First-principles data

With HSEsol, we obtain for the rhombohedral GaCr2N(11-20) surface (space group #160) (8.5 Å thick) a net magnetic moment μ of 1.21 μB/atom.
Calculations on cubic CoRuZrHf (space group #216) with r2SCAN+SOC yield a net magnetic moment μ of 0.27 μB/atom.
With PET-OMat-S (machine-learned potential), we obtain for tetragonal Al3CuRuCo (space group #139) an atomic volume of 12.8 Å³/atom.
Calculations on the (10-10) surface of CsK2At3 (space group P-3m1) (18.1 Å film) with r2SCAN meta-GGA yield an E_vac − E_VBM of 4.58 eV.
Calculations on substitutional Sb on the Mo site (5-fold site) in triclinic Mo2TlO2Cl7 (space group #2) (1 out of 8) with GGA-PBEsol yield a mean distance between the dopant and the closest atom of 1.804 Å and a change in average atomic volume of 7.037 %.
Calculations on monoclinic SnZnSiO5 (space group #15) with SG4 yield an atomic volume of 12.5 Å³/atom.
Calculations on the rhombohedral B4P2AsSb(11-20) surface (space group #160) (8.4 Å thick) with r2SCAN meta-GGA yield an E_vac − E_CBM of 4.76 eV.
Calculations on the rhombohedral Cu3Ag(11-20) surface (space group #166) (6.6 Å thick) with r2SCAN+D3(BJ)-ATM yield a theoretical band gap of 0.00 eV.
Calculations on a neutral vacant Mo site in triclinic MoW2N3 (space group #1) (36-atom supercell, elemental reference states) with DFT-LDA (remark: doubtful: it includes the strain energy of another functional's geometry) yield an E_f of -1.09 eV.
Calculations on tetragonal GaV2Ta (space group #123) with PET-OMAD-S (machine-learned potential) yield a heat of formation of -0.15 eV per atom.
Calculations on Ti3CuAg2S8 (space group R-3m) with HISS+SOC yield a theoretical band gap of 0.00 eV.
With GGA-PBEsol, we obtain for tetragonal IrRuBaAs2 (space group #119) a c33 of 104.2 GPa, a c44 of 30.57 GPa, a Poisson's ratio (Hill) of 0.282, a polycrystalline longitudinal sound velocity of 4.072 km s⁻¹, a transverse elastic wave velocity in the polycrystal of 2.244 km s⁻¹ and a Debye temperature from elastic constants of 270.4 K.
With PET-OMat-S (machine-learned potential), we obtain for tetragonal Cu4Au (space group #87) (remark: without LO-TO splitting) a highest phonon wavenumber at q = 0 (without LO–TO splitting) of 201 1/cm.
Calculations on a neutral Al antisite on the Rh site in rhombohedral Al4Pd2RhLa (space group #166) (32-atom supercell, elemental reference states) with WC (remark: doubtful: it includes the strain energy of another functional's geometry) yield an E_f of 2.10 eV.
Calculations on tetragonal Co3GaZr8 (space group #89) with GGA-PBEsol yield a heat of formation of -0.31 eV per atom.
Calculations on a sheet of Ga2SeS (space group P2/m) (2 layers) with r2SCAN+D3(BJ) yield an E_vac − E_VBM of 5.85 eV.